Task: estimate the binary-encounter-Bethe (BEB) theory on G0W0 levels//ωB97X-D3(BJ) result for gaseous YCl2(NMe2) (name: dichloro(dimethylamido)yttrium) (remark: not checked against measurements).
Answer: electron-impact total ionization cross section (TICS) at 70 eV 20.1 Å², electron-impact total ionization cross section (TICS) at 100 eV 19.3 Å², electron-impact total ionization cross section (TICS) at 200 eV 15.0 Å², electron-impact total ionization cross section (TICS) at 500 eV 8.68 Å² and electron-impact total ionization cross section (TICS) at 1000 eV 5.22 Å²

Task: estimate the binary-encounter-Bethe (BEB) theory on G0W0 levels//ωB97X-D3(BJ) result for gaseous ZnEt2(NHMe2) (name: (dimethylamine)diethylzinc) (remark: not checked against measurements).
Answer: electron-impact total ionization cross section (TICS) at 70 eV 24.3 Å², electron-impact total ionization cross section (TICS) at 100 eV 23.9 Å², electron-impact total ionization cross section (TICS) at 200 eV 19.5 Å², electron-impact total ionization cross section (TICS) at 500 eV 11.9 Å² and electron-impact total ionization cross section (TICS) at 1000 eV 7.37 Å²

Task: estimate the binary-encounter-Bethe (BEB) theory on G0W0 levels//ωB97X-D3(BJ) result for gaseous AsHMe2 (name: dimethylarsine) (remark: not checked against measurements).
Answer: electron-impact total ionization cross section (TICS) at 70 eV 11.2 Å², electron-impact total ionization cross section (TICS) at 100 eV 10.5 Å², electron-impact total ionization cross section (TICS) at 200 eV 7.99 Å², electron-impact total ionization cross section (TICS) at 500 eV 4.52 Å² and electron-impact total ionization cross section (TICS) at 1000 eV 2.70 Å²

Q: What does binary-encounter-Bethe (BEB) theory on G0W0 levels//ωB97X-D3(BJ) give for gaseous SiH2(iBu) (name: dihydrido(isobutyl)silicon) (remark: not checked against measurements)?
A: The electron-impact total ionization cross section (TICS) at 70 eV is 16.3 Å², the electron-impact total ionization cross section (TICS) at 100 eV is 15.5 Å², the electron-impact total ionization cross section (TICS) at 200 eV is 11.9 Å², the electron-impact total ionization cross section (TICS) at 500 eV is 6.79 Å² and the electron-impact total ionization cross section (TICS) at 1000 eV is 4.07 Å².

Q: What does binary-encounter-Bethe (BEB) theory on G0W0 levels//ωB97X-D3(BJ) give for gaseous GeCl2(OtBu) (name: (tert-butoxo)dichlorogermanium) (remark: not checked against measurements)?
A: The electron-impact total ionization cross section (TICS) at 70 eV is 23.0 Å², the electron-impact total ionization cross section (TICS) at 100 eV is 22.3 Å², the electron-impact total ionization cross section (TICS) at 200 eV is 17.5 Å², the electron-impact total ionization cross section (TICS) at 500 eV is 10.1 Å² and the electron-impact total ionization cross section (TICS) at 1000 eV is 6.11 Å².

Q: What does binary-encounter-Bethe (BEB) theory on G0W0 levels//ωB97X-D3(BJ) give for gaseous GeH2Et (name: ethyldihydridogermanium) (remark: not checked against measurements)?
A: The electron-impact total ionization cross section (TICS) at 70 eV is 10.8 Å², the electron-impact total ionization cross section (TICS) at 100 eV is 10.2 Å², the electron-impact total ionization cross section (TICS) at 200 eV is 7.67 Å², the electron-impact total ionization cross section (TICS) at 500 eV is 4.33 Å² and the electron-impact total ionization cross section (TICS) at 1000 eV is 2.58 Å².

Q: What does binary-encounter-Bethe (BEB) theory on G0W0 levels//ωB97X-D3(BJ) give for gaseous MoO2(NEtMe) (name: (ethylmethylamido)dioxomolybdenum) (remark: not checked against measurements)?
A: The electron-impact total ionization cross section (TICS) at 70 eV is 18.8 Å², the electron-impact total ionization cross section (TICS) at 100 eV is 18.6 Å², the electron-impact total ionization cross section (TICS) at 200 eV is 15.2 Å², the electron-impact total ionization cross section (TICS) at 500 eV is 9.17 Å² and the electron-impact total ionization cross section (TICS) at 1000 eV is 5.62 Å².

Task: estimate the binary-encounter-Bethe (BEB) theory on G0W0 levels//ωB97X-D3(BJ) result for gaseous BHEt (name: ethylhydridoboron) (remark: not checked against measurements).
Answer: electron-impact total ionization cross section (TICS) at 70 eV 8.68 Å², electron-impact total ionization cross section (TICS) at 100 eV 8.31 Å², electron-impact total ionization cross section (TICS) at 200 eV 6.42 Å², electron-impact total ionization cross section (TICS) at 500 eV 3.69 Å² and electron-impact total ionization cross section (TICS) at 1000 eV 2.22 Å²

Task: estimate the binary-encounter-Bethe (BEB) theory on G0W0 levels//ωB97X-D3(BJ) result for gaseous IrMeCl (name: chloro(methyl)iridium) (remark: not checked against measurements; a ground state's spin is unsure).
Answer: electron-impact total ionization cross section (TICS) at 70 eV 14.1 Å², electron-impact total ionization cross section (TICS) at 100 eV 13.5 Å², electron-impact total ionization cross section (TICS) at 200 eV 10.6 Å², electron-impact total ionization cross section (TICS) at 500 eV 6.17 Å² and electron-impact total ionization cross section (TICS) at 1000 eV 3.72 Å²

Q: What does binary-encounter-Bethe (BEB) theory on G0W0 levels//ωB97X-D3(BJ) give for gaseous TeHCl (name: chlorohydridotellurium) (remark: not checked against measurements)?
A: The electron-impact total ionization cross section (TICS) at 70 eV is 9.29 Å², the electron-impact total ionization cross section (TICS) at 100 eV is 8.56 Å², the electron-impact total ionization cross section (TICS) at 200 eV is 6.28 Å², the electron-impact total ionization cross section (TICS) at 500 eV is 3.46 Å² and the electron-impact total ionization cross section (TICS) at 1000 eV is 2.04 Å².

Q: What does binary-encounter-Bethe (BEB) theory on G0W0 levels//ωB97X-D3(BJ) give for gaseous SnMe3(SMe) (name: (methanethiolato)trimethyltin) (remark: not checked against measurements)?
A: The electron-impact total ionization cross section (TICS) at 70 eV is 21.5 Å², the electron-impact total ionization cross section (TICS) at 100 eV is 20.3 Å², the electron-impact total ionization cross section (TICS) at 200 eV is 15.4 Å², the electron-impact total ionization cross section (TICS) at 500 eV is 8.71 Å² and the electron-impact total ionization cross section (TICS) at 1000 eV is 5.20 Å².

Q: What does binary-encounter-Bethe (BEB) theory on G0W0 levels//ωB97X-D3(BJ) give for gaseous IrOBr2 (name: dibromooxoiridium) (remark: not checked against measurements)?
A: The electron-impact total ionization cross section (TICS) at 70 eV is 15.4 Å², the electron-impact total ionization cross section (TICS) at 100 eV is 14.8 Å², the electron-impact total ionization cross section (TICS) at 200 eV is 11.7 Å², the electron-impact total ionization cross section (TICS) at 500 eV is 6.85 Å² and the electron-impact total ionization cross section (TICS) at 1000 eV is 4.15 Å².

Task: estimate the binary-encounter-Bethe (BEB) theory on G0W0 levels//ωB97X-D3(BJ) result for gaseous Mo(PF3)4 (name: tetrakis(trifluorophosphine)molybdenum) (remark: not checked against measurements).
Answer: electron-impact total ionization cross section (TICS) at 70 eV 28.2 Å², electron-impact total ionization cross section (TICS) at 100 eV 29.5 Å², electron-impact total ionization cross section (TICS) at 200 eV 26.2 Å², electron-impact total ionization cross section (TICS) at 500 eV 16.9 Å² and electron-impact total ionization cross section (TICS) at 1000 eV 10.7 Å²

Q: What does binary-encounter-Bethe (BEB) theory on G0W0 levels//ωB97X-D3(BJ) give for gaseous SnCl2(OEt) (name: dichloro(ethoxo)tin) (remark: not checked against measurements)?
A: The electron-impact total ionization cross section (TICS) at 70 eV is 18.1 Å², the electron-impact total ionization cross section (TICS) at 100 eV is 17.4 Å², the electron-impact total ionization cross section (TICS) at 200 eV is 13.6 Å², the electron-impact total ionization cross section (TICS) at 500 eV is 7.84 Å² and the electron-impact total ionization cross section (TICS) at 1000 eV is 4.72 Å².

Task: estimate the binary-encounter-Bethe (BEB) theory on G0W0 levels//ωB97X-D3(BJ) result for gaseous GeBrI3 (name: bromotriiodogermane) (remark: not checked against measurements).
Answer: electron-impact total ionization cross section (TICS) at 70 eV 23.5 Å², electron-impact total ionization cross section (TICS) at 100 eV 21.4 Å², electron-impact total ionization cross section (TICS) at 200 eV 15.4 Å², electron-impact total ionization cross section (TICS) at 500 eV 8.38 Å² and electron-impact total ionization cross section (TICS) at 1000 eV 4.92 Å²

Task: estimate the binary-encounter-Bethe (BEB) theory on G0W0 levels//ωB97X-D3(BJ) result for gaseous SbBr2(NH2) (name: amidodibromoantimony) (remark: not checked against measurements).
Answer: electron-impact total ionization cross section (TICS) at 70 eV 15.9 Å², electron-impact total ionization cross section (TICS) at 100 eV 14.8 Å², electron-impact total ionization cross section (TICS) at 200 eV 11.1 Å², electron-impact total ionization cross section (TICS) at 500 eV 6.20 Å² and electron-impact total ionization cross section (TICS) at 1000 eV 3.68 Å²

Q: What does binary-encounter-Bethe (BEB) theory on G0W0 levels//ωB97X-D3(BJ) give for gaseous InOCl (name: chlorooxoindium) (remark: not checked against measurements)?
A: The electron-impact total ionization cross section (TICS) at 70 eV is 9.34 Å², the electron-impact total ionization cross section (TICS) at 100 eV is 9.25 Å², the electron-impact total ionization cross section (TICS) at 200 eV is 7.67 Å², the electron-impact total ionization cross section (TICS) at 500 eV is 4.73 Å² and the electron-impact total ionization cross section (TICS) at 1000 eV is 2.94 Å².

Q: What does binary-encounter-Bethe (BEB) theory on G0W0 levels//ωB97X-D3(BJ) give for gaseous NHBr2 (name: dibromoamine) (remark: not checked against measurements)?
A: The electron-impact total ionization cross section (TICS) at 70 eV is 10.7 Å², the electron-impact total ionization cross section (TICS) at 100 eV is 10.2 Å², the electron-impact total ionization cross section (TICS) at 200 eV is 7.74 Å², the electron-impact total ionization cross section (TICS) at 500 eV is 4.40 Å² and the electron-impact total ionization cross section (TICS) at 1000 eV is 2.63 Å².

Task: estimate the binary-encounter-Bethe (BEB) theory on G0W0 levels//ωB97X-D3(BJ) result for gaseous Al(vinyl)Cl (name: chloro(vinyl)aluminium) (remark: not checked against measurements).
Answer: electron-impact total ionization cross section (TICS) at 70 eV 12.0 Å², electron-impact total ionization cross section (TICS) at 100 eV 11.3 Å², electron-impact total ionization cross section (TICS) at 200 eV 8.58 Å², electron-impact total ionization cross section (TICS) at 500 eV 4.85 Å² and electron-impact total ionization cross section (TICS) at 1000 eV 2.89 Å²

Q: What does binary-encounter-Bethe (BEB) theory on G0W0 levels//ωB97X-D3(BJ) give for gaseous Hdmae (name: 2-dimethylaminoethanol) (remark: not checked against measurements)?
A: The electron-impact total ionization cross section (TICS) at 70 eV is 15.8 Å², the electron-impact total ionization cross section (TICS) at 100 eV is 15.6 Å², the electron-impact total ionization cross section (TICS) at 200 eV is 12.6 Å², the electron-impact total ionization cross section (TICS) at 500 eV is 7.45 Å² and the electron-impact total ionization cross section (TICS) at 1000 eV is 4.54 Å².

Task: estimate the binary-encounter-Bethe (BEB) theory on G0W0 levels//ωB97X-D3(BJ) result for gaseous SiF(NMe2) (name: (dimethylamido)fluorosilicon) (remark: not checked against measurements).
Answer: electron-impact total ionization cross section (TICS) at 70 eV 12.3 Å², electron-impact total ionization cross section (TICS) at 100 eV 12.1 Å², electron-impact total ionization cross section (TICS) at 200 eV 9.77 Å², electron-impact total ionization cross section (TICS) at 500 eV 5.81 Å² and electron-impact total ionization cross section (TICS) at 1000 eV 3.54 Å²

Q: What does binary-encounter-Bethe (BEB) theory on G0W0 levels//ωB97X-D3(BJ) give for gaseous IBr (name: iodine monobromide) (remark: not checked against measurements)?
A: The electron-impact total ionization cross section (TICS) at 70 eV is 9.58 Å², the electron-impact total ionization cross section (TICS) at 100 eV is 8.79 Å², the electron-impact total ionization cross section (TICS) at 200 eV is 6.40 Å², the electron-impact total ionization cross section (TICS) at 500 eV is 3.51 Å² and the electron-impact total ionization cross section (TICS) at 1000 eV is 2.07 Å².

Q: What does binary-encounter-Bethe (BEB) theory on G0W0 levels//ωB97X-D3(BJ) give for gaseous IrH(PF3)4 (name: hydridotetrakis(trifluorophosphine)iridium) (remark: not checked against measurements)?
A: The electron-impact total ionization cross section (TICS) at 70 eV is 27.9 Å², the electron-impact total ionization cross section (TICS) at 100 eV is 29.3 Å², the electron-impact total ionization cross section (TICS) at 200 eV is 26.2 Å², the electron-impact total ionization cross section (TICS) at 500 eV is 17.0 Å² and the electron-impact total ionization cross section (TICS) at 1000 eV is 10.7 Å².

Q: What does binary-encounter-Bethe (BEB) theory on G0W0 levels//ωB97X-D3(BJ) give for gaseous SnHEt3 (name: triethylhydridotin) (remark: not checked against measurements)?
A: The electron-impact total ionization cross section (TICS) at 70 eV is 23.3 Å², the electron-impact total ionization cross section (TICS) at 100 eV is 22.2 Å², the electron-impact total ionization cross section (TICS) at 200 eV is 17.1 Å², the electron-impact total ionization cross section (TICS) at 500 eV is 9.77 Å² and the electron-impact total ionization cross section (TICS) at 1000 eV is 5.85 Å².